According to r2SCAN+rVV10 with HSE06 band edges, PtCoO2(01-12)/SnO2(100), coincidence cell 4 (remark: this method failed a lab check: a barrier's change between two metals on one substrate) has a Schottky barrier Φ_n of -0.452 eV and a Schottky barrier Φ_p of 3.31 eV.
At the r2SCAN+rVV10 level, RuAl(111) on a cubic ZnS(111)A substrate, coincidence cell 3 shows a minimum atom–atom distance between film and substrate of 2.35 Å and an interface dipole of 0.906 eV.
According to r2SCAN+rVV10, KF(100) on a RbHoSe2(10-14) substrate has a work per unit area to separate the interface into two free surfaces of 0.402 J/m2, a minimum atom–atom distance between film and substrate of 2.19 Å and an interface dipole of -1.68 eV.
According to HSE06 with spin–orbit coupling, an In0.25Ga0.75As0.25Sb0.75/In0.5Al0.5As0.5Sb0.5 heterostructure, strained to InAs (001) has a ΔE_c (second layer relative to the first layer) of 0.296 eV, a ΔE_v (first layer relative to the second layer) of 0.400 eV, a theoretical band gap E_g of the first layer of 0.347 eV and a theoretical band gap E_g of the second layer of 1.04 eV.
At the r²SCAN level, Ti3Ta5C4 (R3m) shows a ΔE_f of -0.70 eV/atom.
According to r2SCAN+rVV10, the Y2SiO5(001)/Mo(110) interface (remark: this method failed a lab check: a work of adhesion's change between two substrates) has a reversible work per unit area to separate the interface into two free surfaces of 1.42 J/m2, a W_ad (capped at 2γ_metal) of 1.42 J/m2 and a θ_c of 125 deg.
According to r2SCAN+rVV10 with HSE06 band edges, a LiH(100)/K2MgH4(001) junction has a ΔE_v (film relative to the substrate) of 0.224 eV and a ΔE_c (film relative to the substrate) of -0.417 eV.
According to r2SCAN+rVV10, Pm(0001) on an AlN(10-10) substrate has a minimum atom–atom distance between film and substrate of 2.51 Å and an interface dipole of -0.215 eV.
According to r2SCAN+rVV10, α-W(100) on a SrO(100) substrate (remark: this method failed a lab check: work of separation) has a work per unit area to separate the interface into two free surfaces of 1.47 J/m2.
According to HSE06 with spin–orbit coupling, a GaN/InAlN (In content 12.5%) heterostructure, strained to GaN (0001) (remark: this method failed a lab check: barrier for holes) has a ΔE_v (first layer relative to the second layer) of 0.464 eV.
At the r²SCAN level, Hf3Zr3Os2 (P4/mmm) shows a volume of 20.0 Å^3/atom.
According to r2SCAN with HSE06 band edges, a film of Ti on BP(110) (remark: this method failed a lab check: a barrier's change between two contacts on one III–V crystal; this method failed a lab check: a barrier's change between two nitrides or other such compounds on Si or Ge) has a Schottky barrier Φ_n of 0.889 eV and a Schottky barrier Φ_p of 1.06 eV.
According to r2SCAN+rVV10 with HSE06 band edges, a NaCl(110)/LiO(0001) junction, coincidence cell 2 has a ΔE_v (film relative to the substrate) of -1.80 eV and a ΔE_c (film relative to the substrate) of 0.523 eV.
At the r²SCAN level, Y3Au in contact with Al2O3 (remark: a learned potential made the glass) shows a work function of the separated electrode of 2.91 eV.
According to r2SCAN+rVV10 with HSE06 band edges, a KF(100)/HfO2(010) (Pbca) junction has a ΔE_v (film relative to the substrate) of -2.33 eV and a ΔE_c (film relative to the substrate) of 0.0654 eV.
At the r2SCAN+rVV10 with HSE06 band edges level, a ZnO(11-20)/TiO2(112) (I4_1/amd) junction, coincidence cell 3 shows a ΔE_v (film relative to the substrate) of 0.599 eV and a ΔE_c (film relative to the substrate) of -0.472 eV. Experimentally, the interface of TiO2 with ZnO has a valence band offset of 0.57 eV (ZnO's edge is the higher, TiO2 is anatase) and a conduction band offset of 0.1 eV (ZnO's edge is the higher, nanostructure, ZnO nanosheets on rutile TiO2 nanowires, XPS and optical gaps).